Simulation summary

PET-MAD (a learned potential) gives O-covered Ac(111) under a strain of +2% an energy of adsorption of oxygen at 1/4 ML surface coverage of -6.85 eV, an energy of adsorption of additional oxygen from 1/4 up to 1/2 monolayer coverage of -6.49 eV, a differential O adsorption energy from 1/2 to 1 ML of -6.61 eV and an ω⊥ of adsorbed O at θ = 1/4 ML of 275 cm^-1.

r2SCAN (VASP, unrelaxed) gives the Ga-on-Si defect in atomic layer 2 (site 1, next to 4 Si atoms) of the Si/amorphous Ti0.33Si0.67 junction, sample 2 an E_seg relative to the bulk of -0.27 eV and an electron barrier height shift of 0.343 eV.